r2SCAN shifted to the HSE06 gap with spin–orbit coupling run on UPaCsO6 (Imma) finished: refractive index extrapolated to infinite wavelength = 1.92, ion-clamped dielectric constant = 3.70, RI at 589 nm = 1.97, static electronic birefringence = 0.004, birefringence at 589 nm = 0.003, reciprocal dispersive power = 24
r2SCAN+rVV10 shifted to the HSE06 gap run on CsNaO (P4/nmm) finished: refractive index extrapolated to infinite wavelength = 1.89, ion-clamped dielectric constant = 3.57, RI at 589 nm = 1.96, static electronic birefringence = 0.013, birefringence at 589 nm = 0.013, reciprocal dispersive power = 17
r2SCAN+rVV10 shifted to the HSE06 gap run on C12H10O4 (P-1) finished: refractive index extrapolated to infinite wavelength = 1.87, ion-clamped dielectric constant = 3.48, RI at 589 nm = 1.97, static electronic birefringence = 0.597, birefringence at 589 nm = 0.759, reciprocal dispersive power = 9.2
r2SCAN+rVV10 shifted to the HSE06 gap run on C4H12Cu2F4N2O4 (C2/c) finished: refractive index extrapolated to infinite wavelength = 1.56, ion-clamped dielectric constant = 2.43, RI at 589 nm = 1.57, static electronic birefringence = 0.036, birefringence at 589 nm = 0.037, reciprocal dispersive power = 52
r2SCAN+U shifted to the HSE06 gap run on Mo2VKO8 (C2/c) finished: refractive index extrapolated to infinite wavelength = 1.94, ion-clamped dielectric constant = 3.75, RI at 589 nm = 2.03, static electronic birefringence = 0.047, birefringence at 589 nm = 0.108, direct absorption edge (α = 1 μm⁻¹) = 2.64 eV
r2SCAN+U shifted to the HSE06 gap run on BaMnPO4F2 (P21/c) finished: refractive index extrapolated to infinite wavelength = 1.73, ion-clamped dielectric constant = 2.99, RI at 589 nm = 1.76, static electronic birefringence = 0.152, birefringence at 589 nm = 0.181, reciprocal dispersive power = 30
r2SCAN shifted to the HSE06 gap run on TbLiS2 (R-3m) finished: refractive index extrapolated to infinite wavelength = 2.32, ion-clamped dielectric constant = 5.40, RI at 589 nm = 2.44, static electronic birefringence = 0.095, birefringence at 589 nm = 0.115, reciprocal dispersive power = 15
r2SCAN+rVV10 shifted to the HSE06 gap run on CaOHI (C2/m) finished: refractive index extrapolated to infinite wavelength = 1.88, ion-clamped dielectric constant = 3.53, RI at 589 nm = 1.92, static electronic birefringence = 0.032, birefringence at 589 nm = 0.034, reciprocal dispersive power = 29